Calculated properties

Mg3Y2LuN3O3 [C2/m], on the lattice of Mg3LuSc2N3O3; PBEsol; CBM effective mass: 0.13 m0
HfPd8 [I4/mmm], +1% uniaxial strain along [001]; PBEsol; average DOS within approximately ±0.2 eV of the Fermi level: 0.958 states/eV per atom; strain energy Es: 0.634 meV per atom; uniaxial normal stress (compression negative): 1.133 GPa